Q: What does DD-r2SCANH with spin-orbit coupling give for CaZn2N2 (space group P-3m1)?
A: The excess of the least direct gap over the band gap by DD-r2SCANH is 0.00 eV.

Q: What does DD-r2SCANH with spin-orbit coupling give for Ga6 O14 Sr5 (space group P2<sub>1</sub>/c)?
A: The excess of the least direct gap over the band gap by DD-r2SCANH is 0.00 eV.